{"formula": "InAs (indium(III) arsenide)", "sg": "Pa-3", "case": "(001) facet, 11.3 Å thick", "xc": "GGA-PBE", "specific surface energy [J/m^2]": 0.34, "experiment": "InAs (F-43m): surface energy 0.43 J/m² (single crystal, (110) face, indentation)"}
{"formula": "TaGe2", "sg": "P6222", "case": "(0001) surface, 9.0 Å film", "xc": "GGA-PBE", "electronic density of states near the Fermi level (within about 0.2 eV) [states/eV per atom]": 0.830}
{"formula": "SrCaO2", "sg": "P-6m2", "case": "(11-20) surface, 3.4 Å film", "xc": "HSE06+D3(BJ)", "calculated band gap Eg [eV]": 1.39}
{"formula": "TiBrCl", "sg": "P4/nmm", "case": "(100) surface, 11.5 Å film", "xc": "GGA-PBE", "average distance from each atom to its closest neighbor [Å]": 2.606, "z_max − z_min of the slab's atomic positions [Å]": 10.82, "separation of the closest pair of atoms [Å]": 2.441}
{"formula": "LaY₃Se₄", "sg": "Pm-3m", "xc": "PET-OMat-S (machine-learned potential)", "heat of formation [eV atom⁻¹]": -1.80}
{"formula": "Ta3Nb2C5", "sg": "C2/m", "xc": "GGA-PBE", "electronic density of states near the Fermi level (within about 0.4 eV) [states/eV per atom]": 0.326}
{"formula": "Bi4AsTeSe3Br", "sg": "Cm", "xc": "PBE+D3", "remark": "doubtful: it includes the strain energy of another functional's geometry", "ΔH_mix relative to Bi₄AsTe₄Br (C2/m) and Bi₄AsSe₄Br (C2/m) [meV per atom]": 2.811}
{"formula": "Ta₃CN₂", "sg": "R32", "xc": "LAK", "calculated band gap Eg [eV]": 0.00}